Formula  Symmetry  Theory  Result
PtZr26P27  Fm-3m  r2SCAN  bulk modulus B 141 GPa
CaMo2O4  I-4m2  r2SCAN  frequency of the lowest-lying optic mode at the zone centre 121 1/cm